DFT results

orthorhombic Ba₃In₂P₄ (space group Pnnm), T = 600 K by r2SCAN+rVV10 => lattice thermal conductivity (κl) along [100] 1.1 W/m-K, lattice thermal conductivity along [010] 1.2 W/m-K, lattice thermal conductivity along [001] 2.2 W/m-K